First-principles data

r2SCAN predicts that a Co dopant on a Mg site (Co<sub>Mg</sub>) in ordered Mg<sub>0.125</sub>Zn<sub>0.875</sub>Se (F-43m, no. 216) (an ordered alloy) has a d<sub>NN</sub>(Co–Se) at q = +1 of 2.39 Å, a magnitude of the Co displacement from its lattice site for defect charge +1 of 0.01 Å, a d<sub>NN</sub>(Co–Se) at q = 0 of 2.42 Å, a magnitude of the Co displacement from its lattice site for defect charge 0 of 0.01 Å, a d<sub>NN</sub>(Co–Se) at q = -1 of 2.39 Å and a magnitude of the Co displacement from its lattice site for defect charge -1 of 0.13 Å.